Hf3N2Zr (Imma)
functional: SevenNet-l3i5 (machine-learned potential)
formation energy: -1.27 eV per atom